DFT results

CSe$_{2}$ (space group P6$_{3}$/mmc) was studied in r2SCAN (remark: doubtful: it includes the strain energy of another functional's geometry), where its total energy with respect to the Cmce structure equals 1067 meV atom⁻¹.